Computed values

We ran r2SCAN with independent particles and G0W0's gap, at 1064 nm on tin monosulfide in No. 62 and found that its birefringence at 1064 nm (if below the direct band gap) is 0.484 and its real part of the refractive index at 1064 nm (provided the direct gap exceeds the photon energy) is 4.11.
When NaInTe2 in I4/mcm is calculated with r2SCAN+rVV10 with independent particles and G0W0's gap, at 1064 nm, the birefringence at 1064 nm (if below the direct band gap) is 0.317 and the real part of the refractive index at 1064 nm (provided the direct gap exceeds the photon energy) is 2.86.
When antimony telluroiodide in No. 12 is calculated with r2SCAN+rVV10 with independent particles and G0W0's gap, at 1064 nm, the birefringence at 1064 nm (if below the direct band gap) is 0.667 and the real part of the refractive index at 1064 nm (provided the direct gap exceeds the photon energy) is 3.53.